Simulation summary

Within DFT-r2SCAN, La2Pd8B (Amm2) is found to have a C11 of 208 GPa, a C12 of 112 GPa, a C13 of 85.4 GPa, a C22 of 159 GPa, a C23 of 123 GPa and a C33 of 171 GPa.